Simulation summary

the study of doping limits (r²SCAN, against HSE06's band edges) run on chalcopyrite ZnSiP₂ [No. 122] finished: p-type doping limit above the valence-band top = -0.08 eV, n-type doping limit below the conduction-band bottom = -0.066 eV
the study of doping limits (r²SCAN, against HSE06's band edges) run on Cu5Ga9Se16 [P-4m2] finished: p-type doping limit above the valence-band top = -0.01 eV, n-type doping limit below the conduction-band bottom = 0.483 eV
the study of doping limits (r²SCAN+rVV10, against HSE06's band edges) run on BiGeSe3 [P-31m] finished: p-type doping limit above the valence-band top = -0.28 eV
the study of doping limits (r²SCAN, against HSE06's band edges) run on Cu₂GeTeS₂ [No. 9] finished: p-type doping limit above the valence-band top = -0.48 eV, n-type doping limit below the conduction-band bottom = 0.43 eV, higher doping limit = 0.43 eV
the study of doping limits (r²SCAN+rVV10, against HSE06's band edges) run on Sc2Te3 [Fddd] finished: p-type doping limit above the valence-band top = -0.34 eV, n-type doping limit below the conduction-band bottom = -0.63 eV, lower doping limit = -0.63 eV
the study of doping limits (r²SCAN+rVV10, against HSE06's band edges) run on AgMg₂InS₄ [No. 31] finished: p-type doping limit above the valence-band top = 1.09 eV, n-type doping limit below the conduction-band bottom = 0.87 eV
the study of doping limits (r²SCAN+rVV10, against HSE06's band edges) run on Ga2SiSe [I-42d] finished: p-type doping limit above the valence-band top = 0.32 eV, n-type doping limit below the conduction-band bottom = 0.51 eV
the study of doping limits (r²SCAN, against HSE06's band edges) run on LaOS [No. 64] finished: p-type doping limit above the valence-band top = -0.77 eV
the study of doping limits (r²SCAN, against HSE06's band edges) run on In₅As₃Se₃ [No. 8] finished: p-type doping limit above the valence-band top = 1.08 eV, n-type doping limit below the conduction-band bottom = -0.40 eV, lower doping limit = -0.40 eV
the study of doping limits (r²SCAN, against HSE06's band edges) run on Ag₂MgSiSe₄ [No. 82] finished: p-type doping limit above the valence-band top = 0.38 eV, n-type doping limit below the conduction-band bottom = 0.77 eV
the study of doping limits (r²SCAN, against HSE06's band edges) run on ScSbO4 [P2/c] finished: p-type doping limit above the valence-band top = 1.99 eV, n-type doping limit below the conduction-band bottom = 0.87 eV
the study of doping limits (r²SCAN+rVV10, against HSE06's band edges) run on Tl₂Cu₂SnS₄ [No. 72] finished: p-type doping limit above the valence-band top = 0.22 eV
the study of doping limits (r²SCAN, against HSE06's band edges) run on YAlO3 [P63cm] finished: p-type doping limit above the valence-band top = 1.58 eV, n-type doping limit below the conduction-band bottom = 1.09 eV
the study of doping limits (r²SCAN+rVV10, against HSE06's band edges) run on Cd4BeTe5 [R3m] finished: p-type doping limit above the valence-band top = -0.25 eV, n-type doping limit below the conduction-band bottom = 0.67 eV
the study of doping limits (r²SCAN, against HSE06's band edges) run on ScIn₃S₆ [No. 141] finished: p-type doping limit above the valence-band top = 0.94 eV, n-type doping limit below the conduction-band bottom = -0.34 eV, lower doping limit = -0.34 eV
the study of doping limits (r²SCAN, against HSE06's band edges) run on LaZn₂PN₄ [No. 152] finished: p-type doping limit above the valence-band top = 0.64 eV, n-type doping limit below the conduction-band bottom = 0.87 eV